Simulation summary

CsCuCdSe₂ in Cmme by TPSS (remark: doubtful: it includes the strain energy of another functional's geometry) → energy of formation -0.67 eV/atom
Rb₂AuF₅ in P4/mmm by r²SCAN → energy of formation -2.10 eV/atom
MnCo₂AgN in P4/mmm by r²SCAN → energy of formation -0.08 eV/atom
RbNa2As in R-3m by LDA → energy of formation -0.37 eV/atom
YRh3Sn2 in P6mm by LDA (remark: doubtful: it includes the strain energy of another functional's geometry) → energy of formation -0.68 eV/atom
YZrBi in I4/mmm by PET-OMAD-S (machine-learned potential) → energy of formation -0.66 eV/atom
Gd3ZrO in P-4m2 by MACE-MPA-0 (machine-learned potential) → energy of formation -1.13 eV/atom
ZnPtSb in F-43m by LDA → energy of formation -0.32 eV/atom
Al₅P₂As₂Sb in I-4m2 by SOGGA → energy of formation -0.30 eV/atom
BeHgCdTe₃ in Imm2 by GGA-PBEsol → energy of formation -0.24 eV/atom
Cs₂Hg₃Zr₂S₈ in P-1 by MACE-MPA-0+D3(BJ) (machine-learned potential) → energy of formation -0.97 eV/atom
Hg₃Mg₃S₅Te in P3m1 by r²SCAN → energy of formation -0.90 eV/atom
SiTe₂ in Ibam by optPBE-vdW → energy of formation 0.00 eV/atom
Mg₆ZnAl in Amm2 by HSE06 → energy of formation 0.01 eV/atom
SrPdGa in P-6m2 by r2SCAN+SOC → energy of formation -0.68 eV/atom
BaAgPO₄ in I-4 by r²SCAN → energy of formation -2.29 eV/atom
KInSi in P-6m2 by r²SCAN → energy of formation -0.11 eV/atom
Mg₂CdSe₂Te in Cmc2₁ by PET-OMat-S (machine-learned potential) → energy of formation -0.95 eV/atom
ZrNbW₂N₄ in Pmm2 by PET-OMat-S (machine-learned potential) → energy of formation -0.76 eV/atom
Ba6AlGaO10 in I-42m by AM05 (remark: doubtful: it includes the strain energy of another functional's geometry) → energy of formation -2.38 eV/atom
CaMgYWO₆ in Cm by r2SCAN+D3(BJ) → energy of formation -2.93 eV/atom
MnAu₂Ga in Fm-3m by LDA (remark: doubtful: it includes the strain energy of another functional's geometry) → energy of formation 0.06 eV/atom
Sn₂C₃ in I-4m2 by TM → energy of formation 1.12 eV/atom
Zn₃CdSe₄ in P-43m by LDA (remark: doubtful: it includes the strain energy of another functional's geometry) → energy of formation -0.61 eV/atom
In₃GaAlAs₅ in Cm by HSE06 → energy of formation -0.42 eV/atom
NaCuInGaTe₄ in I-4 by vdW-DF-cx → energy of formation -0.32 eV/atom
CsRbTeF₄Br₂ in I-4m2 by MS2 → energy of formation -2.01 eV/atom
NaO in P6₃/mmc by SevenNet-l3i5 (machine-learned potential) → energy of formation -1.05 eV/atom; vs lab value: Na2O2 (P-62m): formation enthalpy = -504.6 kJ/mol (298 K)
LaZrSbO6 in P312 by r²SCAN → energy of formation -2.92 eV/atom
Y₂MnV₃Al₄C₂ in Fmmm by MACE-MPA-0 (machine-learned potential) (remark: not the ground state) → energy of formation -0.34 eV/atom
CaNbB₄ in P6/mmm by RPA@r2SCAN → energy of formation -0.54 eV/atom
ZrZn₃ in Pm-3m by r2SCAN+SOC → energy of formation -0.28 eV/atom